First-principles data

amorphous InGaZnO4 of low density (5.24 g/cm³), O atom (bonded to 3 In and 1 Zn at 1.98 to 2.23 Å), defect-free, quenched sample 1
functional: LAK on r2SCAN geometries
remark: such values missed their lab check; a learned potential made the glass
¹⁷O quadrupolar coupling constant C_Q: -2.15 MHz